First-principles data

LAK on r2SCAN geometries gives an O atom (bonded to 1 In, 1 Ga and 2 Zn at 1.91 to 2.26 Å) in low-density non-crystalline InGaZnO4 (mass density 4.75 g/cm³) (defect-free, quenched sample 1) (remark: such values missed their lab check; a learned potential made the glass) a ¹⁷O quadrupole coupling constant (C_Q) of -3.05 MHz.